Calculated properties

Q: What does SevenNet-l3i5 (machine-learned potential) give for trigonal Mg2HgZn3Se6 [P3m1]?
A: The formation energy from the elements is -0.78 eV atom⁻¹.

Task: estimate the HSE06 hybrid DFT result for cubic Na3As [Pm-3m].
Answer: formation energy from the elements -0.35 eV atom⁻¹
Measurements on Na3As (P63/mmc) find a formation enthalpy of -217.7 kJ/mol.

Task: estimate the mBEEF result for Fr2Li2ZnCuPo4 [C222].
Answer: formation energy from the elements -0.63 eV atom⁻¹

Q: What does AM05 give for cubic RhCu7 [Fm-3m]?
A: The formation energy from the elements is 0.01 eV atom⁻¹.

Q: What does PET-MAD-S 1.6 (machine-learned potential) give for orthorhombic Nb2Ru5Ir [Amm2]?
A: The formation energy from the elements is -0.31 eV atom⁻¹.

Q: What does HSE06 hybrid DFT give for TaTiW2 [Fm-3m]?
A: The formation energy from the elements is 0.05 eV atom⁻¹.

Q: What does SevenNet-l3i5 (machine-learned potential) give for Mg2ZnCdPt2O8 [Imm2]?
A: The formation energy from the elements is -1.38 eV atom⁻¹.

Q: What does r2SCAN+D3(BJ) give for tetragonal Pt4Ta3Nb [I4/mmm]?
A: The formation energy from the elements is -0.70 eV atom⁻¹.

Task: estimate the SCAN+rVV10 result for monoclinic KHClI [Pm].
Answer: formation energy from the elements -1.20 eV atom⁻¹

Q: What does PET-OMat-S (machine-learned potential) give for orthorhombic LaYRhCu [Amm2]?
A: The formation energy from the elements is -0.51 eV atom⁻¹.

Task: estimate the r2SCAN+rVV10 result for triclinic K4NiSb2S8 [P-1].
Answer: formation energy from the elements -0.88 eV atom⁻¹

Q: What does r2SCAN meta-GGA give for CaIn2O4 [Cmcm]?
A: The formation energy from the elements is -2.25 eV atom⁻¹.

Task: estimate the DFT (PBEsol) result for cubic Mg2YAg [F-43m].
Answer: formation energy from the elements -0.20 eV atom⁻¹

Q: What does DFT (PBEsol) give for Be2Zn4S2Te3Se [C2]?
A: The formation energy from the elements is -0.54 eV atom⁻¹.

Task: estimate the r2SCAN+D3(BJ) result for LiSc2TaO6 [R3].
Answer: formation energy from the elements -3.40 eV atom⁻¹

Task: estimate the DFT-LDA result for rhombohedral KMg2Cd2Sb3 [R-3m].
Answer: formation energy from the elements -0.33 eV atom⁻¹

Task: estimate the DFT (PBEsol) result for monoclinic CdZnTe2 [Cm].
Answer: formation energy from the elements -0.38 eV atom⁻¹

Task: estimate the BLYP+D3(BJ) result for monoclinic Ag2CdGeTe2Se2 [C2].
Answer: formation energy from the elements -0.09 eV atom⁻¹

Q: What does mBEEF give for tetragonal PdNi3Si2 [P4mm]?
A: The formation energy from the elements is -0.56 eV atom⁻¹.

Q: What does PET-MAD-S 1.6 (machine-learned potential) give for monoclinic Li2ThGeSeS3 [Pm]?
A: The formation energy from the elements is -1.44 eV atom⁻¹.

Q: What does MS0 give for monoclinic Sn2PbGeSe8 [P2/m] (remark: doubtful: it includes the strain energy of another functional's geometry)?
A: The formation energy from the elements is -0.09 eV atom⁻¹.

Task: estimate the r2SCAN+D3(BJ) result for orthorhombic Li2CaI4 [Cmmm].
Answer: formation energy from the elements -1.79 eV atom⁻¹

Q: What does PET-OMAD-S (machine-learned potential) give for tetragonal TaVSn2 [I4mm]?
A: The formation energy from the elements is -0.01 eV atom⁻¹.

Task: estimate the SevenNet-0 (machine-learned potential) result for trigonal YScCu2Ga2 [P-3m1].
Answer: formation energy from the elements -0.54 eV atom⁻¹

Task: estimate the DFT (PBEsol) result for orthorhombic KRbLi2I4 [Amm2].
Answer: formation energy from the elements -1.50 eV atom⁻¹

Task: estimate the HSE06 hybrid DFT result for tetragonal Sr2La4Pd3Pt3 [I4/mmm] (remark: doubtful: it includes the strain energy of another functional's geometry).
Answer: formation energy from the elements -0.97 eV atom⁻¹

Task: estimate the TM result for orthorhombic In4NP2As [Pmm2].
Answer: formation energy from the elements -0.02 eV atom⁻¹

Q: What does DFT-LDA give for monoclinic Ag2HgGeSSe3 [Cm] (remark: doubtful: it includes the strain energy of another functional's geometry)?
A: The formation energy from the elements is -0.15 eV atom⁻¹.

Q: What does r2SCAN meta-GGA give for monoclinic Pb2CdSeS2 [C2/c]?
A: The formation energy from the elements is -0.68 eV atom⁻¹.

Task: estimate the r2SCAN meta-GGA result for tetragonal LaRh2B2N [I4/mmm].
Answer: formation energy from the elements -1.06 eV atom⁻¹

Q: What does HSE06 hybrid DFT give for trigonal Ta5ZrC3 [P3m1] (remark: doubtful: it includes the strain energy of another functional's geometry)?
A: The formation energy from the elements is -0.75 eV atom⁻¹.

Q: What does r2SCAN+rVV10 give for monoclinic VPb2I6 [C2/m]?
A: The formation energy from the elements is -1.02 eV atom⁻¹.